Computed values

We ran hybrid DFT (HSE06) on a neutral Si vacancy in Cu5Si [P-62m] (36-atom cell, Si-rich) (remark: doubtful: it includes the strain energy of another functional's geometry) and found that its defect formation enthalpy ΔH_f is 1.21 eV.
When a neutral interstitial N atom in Pd2Te3 [#148] (40-atom cell, Pd-rich) is calculated with DFT (PBEsol) (remark: doubtful), the defect formation enthalpy ΔH_f is 2.58 eV.
We ran DFT (LDA) on a neutral missing As atom (site 4 of 4) in Al2As3Ga2P [#8] (32-atom cell, from the pure elements) (remark: doubtful: it includes the strain energy of another functional's geometry) and found that its defect formation enthalpy ΔH_f is 3.87 eV.
We ran DFT (PBEsol) on a neutral Sb antisite on the Se site in Cu3SbSe4 [#215] (32-atom cell, from the pure elements) and found that its defect formation enthalpy ΔH_f is 1.00 eV.